## Ru(0001) with a (2×2) overlayer of 0.25 ML O in hcp hollow sites, reaction HfCl4 → HfCl3* + Cl*, 1.01 nm² slab cell, gas phase at 10 Pa
transition-state theory on r2SCAN+rVV10 results
remark: this method missed its lab check on sticking probabilities; the product can fall back, so it assumes a further step that takes 1 s
log10 of the net rate per site in s⁻¹, ignoring competing reactions (150 °C): -1.0
log10 of the net rate per site in s⁻¹, ignoring competing reactions (250 °C): -0.8
log10 of the net rate per site in s⁻¹, ignoring competing reactions (350 °C): -0.7
log10 of the net rate per site in s⁻¹, ignoring competing reactions (450 °C): -0.6